Computed values

DFT (PBEsol) predicts that silicon-site chlorine (ClSi) in cubic barium disilicide (P4332) (substituted fraction x = 1/32) has a calculated HOMO-LUMO energy gap ΔE_HL of 0.000 eV.
DFT-LDA predicts that nitrogen-site sulfur (SN) in hexagonal Zr3InN2 (P63/mmc) (substituted fraction x = 1/12) (remark: doubtful: it includes the strain energy of another functional's geometry) has a ΔE_sub of 1.9 eV.
DFT-LDA predicts that the neutral palladium vacancy (VPd) (site 1 of 4) in tetragonal Pd9CuIn2 (P4/mmm) (24-atom supercell) has a N(E) within ~0.4 eV of E_F of 0.822 states/eV per atom.
BEEF-vdW predicts that tetragonal Cu3In (100) (I4/mmm) (9.5 Å thin film) has a N(E) within ~0.2 eV of E_F of 0.351 states/eV per atom.
HSE06 hybrid DFT predicts that a neutral Ge-on-Se antisite in PtGeS2Se (C2/m) (30-atom cell, from the pure elements) (remark: doubtful: it includes the strain energy of another functional's geometry) has a defect formation energy of 1.8 eV.
HSE06 hybrid DFT gives trigonal La9In3O2 (P-3m1) a N(E) within ~0.4 eV of E_F of 0.669 states/eV per atom.
r²SCAN+SOC predicts that copper-site lithium (LiCu) (site 1 of 2) in tetragonal AuCu3 (I4/mmm) (substituted fraction x = 1/24) (remark: doubtful: it includes the strain energy of another functional's geometry) has a ΔE_sub of -0.6 eV.
HSE06 hybrid DFT predicts that the (110) surface of Y2TeSe (P4mm) (5.8 Å film) (remark: doubtful: it includes the strain energy of another functional's geometry) has a γ_surf of 0.3 J m⁻².
DFT (PBEsol) predicts that the (100) surface of Ca2Rh2Zn (C2/c) (14.1 Å film) has a γ_surf of 1.2 J m⁻².
HISS predicts that hexagonal MgGa2 (0001) (P63/mmc) (6.8 Å thin film) (remark: doubtful: it includes the strain energy of another functional's geometry) has a γ_surf of 1.5 J m⁻².
SG4 gives hexagonal CaAuSb (10-10) (P63mc) (16.1 Å thin film) (remark: doubtful: it includes the strain energy of another functional's geometry) a γ_surf of 0.9 J m⁻².
r²SCAN+rVV10 gives orthorhombic ScGeTe4 (Cmc21) a volume per atom of 30 A^3/atom.
r²SCAN-L gives monoclinic Au3Ag4 (001) (C2/m) (12.5 Å thin film) (remark: doubtful) a N(E) within ~0.2 eV of E_F of 0.251 states/eV per atom.
DFT (PBEsol) gives neutral nitrogen in an interstitial position (N_i) in tetragonal YPdAl5 (P4/mmm) (28-atom supercell) a N(E) within ~0.4 eV of E_F of 0.298 states/eV per atom.
r2SCAN meta-GGA gives trigonal Mg3Y3IrZn2 (P31m) a N(E) within ~0.4 eV of E_F of 0.901 states/eV per atom.
SCAN+rVV10 predicts that tetragonal Sc8Ta (I4/mmm) has a N(E) within ~0.4 eV of E_F of 1.423 states/eV per atom.
r²SCAN+D3(BJ) predicts that orthorhombic ZrOTe (Cmc21) has a unit-cell parameter a of 3.638 Å, a unit cell dimension b of 6.307 Å, a lattice parameter c of 10.23 Å, a crystallographic density D_x of 6.644 g cm⁻³, a mean distance to the closest neighbouring atom of 2.407 Å and a mean bond length at the Te site for 16-fold coordination of 3.348 Å.
r2SCAN meta-GGA gives trigonal In2Sn7 (10-10) (P-31m) (14.8 Å thin film) a γ_surf of 0.3 J m⁻².
r²SCAN+D3(BJ) predicts that the neutral selenium vacancy (VSe) (site 4 of 7) in trigonal ordered HfS0.25Se1.75 (P3m1) (36-atom supercell) has an average outward relaxation of the first-neighbor shell around the defect of 0.336 Å and a largest displacement magnitude among host-lattice atoms of 0.358 Å.
rev-vdW-DF2 gives the neutral tin vacancy (VSn) in rhombohedral Pb2SnBr6 (R-3m) (vs. pure elements, 36 atoms/cell) (remark: doubtful: it includes the strain energy of another functional's geometry) a defect formation energy of 2.2 eV.
r2SCAN meta-GGA gives neutral hydrogen in an interstitial position (H_i) in orthorhombic La3SbO7 (Cmcm) (vs. pure elements, 44 atoms/cell) (remark: doubtful: the cell isn't fully relaxed) a defect formation energy of 1.7 eV.
HSE06 hybrid DFT gives a neutral zinc-on-tin antisite defect (ZnSn) in monoclinic ZnSnSi2O7 (C2/c) (vs. pure elements, 44 atoms/cell) (remark: doubtful: it includes the strain energy of another functional's geometry) a defect formation energy of 5.8 eV.
r²SCAN+SOC predicts that tetragonal Zr2NbRh (110) (P4/mmm) (4.7 Å thin film) has a N(E) within ~0.2 eV of E_F of 1.112 states/eV per atom.
r2SCAN meta-GGA gives In substituting for Hg in Ag2HgSnSSe3 (Cm) (1 in 4) a ΔE_sub of -0.6 eV.